Calculations on the (110) HfWO$_{4}$ surface (space group I4$_{1}$md, no. 109) (7.2 Å slab) with r2SCAN+D3(BJ)-ATM yield a surface energy of 1.48 J/m².
With r²SCAN, we obtain for C$_{\mathrm{N}}$ in Y$_{5}$N (space group R$\bar{3}$m, no. 166) (1 of 4 replaced) a lattice constant a of 3.550 Å, a lattice constant c of 44.91 Å, a mean distance from the doped site to its 6 nearest neighbours of 2.465 Å and a change in volume per atom of 1.097 %.